Simulation summary

GeP2 in Pnma, temperature: 300, bands: hse06, carriers: holes, doping: 19 by phonons at Γ and the response to a field (r2SCAN) → static dielectric constant εs (AMSET input) 9.0, ħω_po 36 meV
Co2LiNaS4 in P-3m1, temperature: 300, bands: hse06, carriers: holes, doping: 19 by phonons at Γ and the response to a field (r2SCAN) → static dielectric constant εs (AMSET input) 13.4, ħω_po 37 meV